Simulation summary

Task: estimate the r²SCAN+SOC result for Be₁₂Mo (I4/mmm) (r²SCAN geometry).
Answer: product ρλ of resistivity and mean free path (constant mean free path, along a) 26.4 ×10⁻¹⁶ Ω m², product ρλ of resistivity and mean free path (constant mean free path, along c) 15.8 ×10⁻¹⁶ Ω m² and product ρλ of resistivity and mean free path (constant mean free path, from the conductivity's mean over directions) 21.6 ×10⁻¹⁶ Ω m²